1. ordered In$_{0.5}$Ga$_{0.5}$S$_{0.25}$Te$_{0.75}$ (P3m1), $\mathrm{Pb_{In}}$ (next to 1 In and 3 Te), 1 in 8: DFT (LDA) (remark: doubtful: the moment doesn't fit the electron count, so bands are partly filled on this k-mesh) calculated gap between filled and empty levels 0.000 eV
2. SnGeSb$_2$Te$_5$ (Cm), $\mathrm{V_{Te}}$ (q = 0) (site 4 of 5), 36-atom cell: DFT-PBE calculated gap between filled and empty levels 0.000 eV
3. ordered MoS$_{0.75}$Se$_{0.75}$Te$_{0.5}$ (Pm), $\mathrm{V_{Te}}$ (q = 0) (site 2 of 2), 24-atom cell: DFT (LDA) calculated gap between filled and empty levels 0.051 eV
4. ordered InAs$_{0.5}$P$_{0.5}$ (P$\bar{4}$m2), $\mathrm{Sb_{As}}$, 1 in 8: PBE+D3(BJ) calculated gap between filled and empty levels 0.000 eV
5. B$_2$CSe (R3m), $\mathrm{P_{Se}}$, 1 in 7: hybrid DFT (HSE06) calculated gap between filled and empty levels 0.000 eV
6. ordered CdS$_{0.5}$Se$_{0.375}$Te$_{0.125}$ (Pm): DFT-PBE calculated gap between filled and empty levels 0.178 eV, calculated widest gap near the Fermi level 0.201 eV
7. zirconium(IV) selenide (P2$_1$/c), $\mathrm{Nb_{Zr}}$, 12.5% Nb: DFT-PBEsol (remark: doubtful: the moment doesn't fit the electron count, so bands are partly filled on this k-mesh) calculated gap between filled and empty levels 0.000 eV
8. ordered Cd$_{0.5}$Zn$_{0.5}$O (Pmn2$_1$), $\mathrm{In_{Cd}}$, 12.5% In: DFT-PBE calculated gap between filled and empty levels 0.000 eV
9. Ge5Si3 (P3m1): DFT-PBEsol calculated gap between filled and empty levels 0.190 eV
10. wurtzite gallium(III) arsenide, $\mathrm{V_{As}}$ (q = 0), 36-atom cell: DFT-PBE calculated gap between filled and empty levels 0.000 eV
11. RbMo3Te3 (P63/m), potassium substituting for rubidium, 1 out of 4: hybrid DFT (HSE06) calculated gap between filled and empty levels 0.000 eV
12. In$_5$NP$_2$As$_2$ (Cm): hybrid DFT (HSE06) (remark: doubtful: the step to a band edge, which was taken from another method's bands, may not hold here) calculated gap between filled and empty levels 0.000 eV
13. SnGe$_2$N$_4$ (Imma), $\mathrm{O_{N}}$ (next to 3 Ge and 1 Sn), 1 in 16: PBE+D3 calculated gap between filled and empty levels 0.000 eV
14. ordered WS$_{1.5}$Se$_{0.5}$ (P3m1), vanadium atom occupying a W lattice site (next to 6 S), 25% V: hybrid DFT (HSE06) (remark: doubtful: the step to a band edge, which was taken from another method's bands, may not hold here) calculated gap between filled and empty levels 0.000 eV
15. ordered Sn$_{0.5}$Ge$_{0.5}$Se$_2$ (I$\bar{4}$), $\mathrm{Fe_{Sn}}$, 1 in 5: DFT-PBEsol calculated gap between filled and empty levels 0.242 eV
16. ScAlN2 (R-3m), Si substituting for N, 25% Si: optB88-vdW calculated gap between filled and empty levels 0.000 eV
17. lithium zinc antimonide (Cmc2$_1$), $\mathrm{In_{Zn}}$, 1 in 8: PBE+D3(BJ) calculated gap between filled and empty levels 0.000 eV
18. Mg3P2 (P-3m1), neutral P interstitial, 30-atom cell: hybrid DFT (HSE06) calculated gap between filled and empty levels 0.000 eV, largest spin moment on one atom 0.138 μB
19. tetragonal PbTiO3 (P4mm), Sb substituting for Ti, under +2% of biaxial strain in the (001) plane, 1 in 8: HSEsol (remark: doubtful: the step to a band edge, which was taken from another method's bands, may not hold here) calculated gap between filled and empty levels 0.135 eV
20. Bi2TeSe (P3m1), W substituting for Bi (site 1 of 6), 5.56% W: rev-vdW-DF2 calculated gap between filled and empty levels 0.000 eV
21. ordered Bi$_2$S$_{1.5}$Te$_{1.5}$ (P$\bar{1}$), $\mathrm{V_{Bi}}$ (q = 0) (site 1 of 2), 30-atom cell: PBEsol0 calculated gap between filled and empty levels 1.121 eV, net spin moment of the cell 1 μB, largest spin moment on one atom 0.323 μB
22. 4H-Ge (P63/mmc), neutral H interstitial, 72-atom cell: DFT-PBE calculated gap between filled and empty levels 0.000 eV
23. ordered Sn$_{1.5}$Ge$_{1.5}$N$_4$ (Pm), $\mathrm{V_{Sn}}$ (q = 0) (site 1 of 3), 28-atom cell: DFT-PBE calculated gap between filled and empty levels 0.000 eV
24. In2Ga2AsSb3 (P1): DFT-PBEsol calculated gap between filled and empty levels 0.000 eV
25. In$_3$As$_2$Sb (I$\bar{4}$m2): DFT-PBEsol calculated gap between filled and empty levels 0.000 eV
26. ordered Sb$_2$Se$_{1.5}$Te$_{1.5}$ (P$\bar{1}$), $\mathrm{Sb_{i}}$ (q = 0), 30-atom cell: PBEsol+D3(BJ) calculated gap between filled and empty levels 0.000 eV
27. ordered Ga$_{0.875}$Al$_{0.125}$P$_{0.75}$Sb$_{0.25}$ (Pm), $\mathrm{Ga_{Sb}}$ (q = 0) (next to 2 Al and 2 Ga), 32-atom cell: HSEsol (remark: doubtful: the step to a band edge, which was taken from another method's bands, may not hold here) calculated gap between filled and empty levels 0.000 eV
28. InAl$_2$Sb$_3$ (indium aluminum antimonide) (P1), $\mathrm{Ge_{Al}}$ (site 4 of 4), 1 in 8: DFT (r2SCAN) calculated gap between filled and empty levels 0.000 eV
29. SnSi$_2$ (tin silicide) (Cm), $\mathrm{C_{Sn}}$ (site 1 of 4), 25% C: DFT (r2SCAN) calculated gap between filled and empty levels 0.000 eV
30. GeSb$_2$S$_4$ (R3m), $\mathrm{V_{Sb}}$ (q = 0) (site 2 of 2), 28-atom cell: rev-vdW-DF2 calculated gap between filled and empty levels 0.000 eV
31. trigonal elemental selenium, $\mathrm{Br_{Se}}$, 1 in 27: DFT (LDA) calculated gap between filled and empty levels 0.000 eV
32. PbSi$_5$C$_6$ (P3m1), $\mathrm{Si_{C}}$ (q = 0) (site 2 of 6), 36-atom cell: DFT-PBEsol calculated gap between filled and empty levels 0.109 eV